PBEsol gives Co9Cu5 (space group P3m1) a DOS within ~0.4 eV of E_F of 0.884 states/eV per atom, a spin polarization around the Fermi energy of -53.46 % and a largest atomic spin magnetic moment of 1.639 Bohr magnetons.

PBE predicts that trigonal Au5Ag6In3 (space group No. 156) has a DOS within ~0.4 eV of E_F of 0.262 states/eV per atom.

PBEsol gives orthorhombic LiSbTe2 (space group No. 51) a DOS within ~0.4 eV of E_F of 0.222 states/eV per atom and a relative energy vs. P-3m1 ordering of 49.59 meV per atom.

PBE gives monoclinic ZrNbO4 (space group No. 11) (at a pressure of 6 GPa) (remark: doubtful) a DOS within ~0.4 eV of E_F of 0.557 states/eV per atom.

PBE gives RhCo (space group Fd-3m) a DOS within ~0.4 eV of E_F of 1.233 states/eV per atom, a spin polarization around the Fermi energy of -31.58 % and a largest atomic spin magnetic moment of 1.859 Bohr magnetons.

PW91 predicts that Pt8GeSi3 (space group Pm) (on the lattice of Ni8GeSi3) has a DOS within ~0.4 eV of E_F of 0.273 states/eV per atom.

LDA predicts that monoclinic NbW3S3Se5 (space group No. 6) ((001) in-plane biaxial strain of +1.2%) has a DOS within ~0.4 eV of E_F of 0.244 states/eV per atom.

PBEsol predicts that monoclinic Nb2TiCrN4 (space group No. 10) (in the unit cell of Hf2TiCrN4) has a DOS within ~0.4 eV of E_F of 0.592 states/eV per atom and a largest atomic spin magnetic moment of 2.361 Bohr magnetons.

PBEsol gives trigonal Nb2Ti3W3N8 (space group No. 156) ((0001) biaxial strain, ε_∥ = +3%, ε_⊥ = 0) a DOS within ~0.4 eV of E_F of 0.364 states/eV per atom, an energy difference ΔE with respect to the unstrained lattice of 42.08 meV per atom and a mean in-plane stress (negative in compression) of 21.24 GPa.

r²SCAN+D3(BJ) gives rock-salt AlAs (space group Fm-3m) a DOS within ~0.4 eV of E_F of 0.323 states/eV per atom.

rev-vdW-DF2 predicts that WHf2TiS5Se3 (space group Pm) has a DOS within ~0.4 eV of E_F of 0.471 states/eV per atom.

PBE+D3(BJ) predicts that orthorhombic VW2NbS8 (space group No. 25) has a DOS within ~0.4 eV of E_F of 0.317 states/eV per atom, a spin polarization around the Fermi energy of -13.21 % and a largest atomic spin magnetic moment of 0.661 Bohr magnetons.

r2SCAN gives Sr3ZrMoO7 (space group I4mm) a DOS within ~0.4 eV of E_F of 0.158 states/eV per atom and a spin polarization around the Fermi energy of 78.85 %.

PBE predicts that monoclinic LiZn2O3 (space group No. 15) (remark: doubtful) has a DOS within ~0.4 eV of E_F of 0.584 states/eV per atom.

PBE gives orthorhombic HfV3Si8 (space group No. 38) (in the unit cell of HfTi3Si8) a DOS within ~0.4 eV of E_F of 0.588 states/eV per atom.

SCAN gives Si8C3Ge5 (space group Pm) (at 4 GPa) a DOS within ~0.4 eV of E_F of 0.116 states/eV per atom.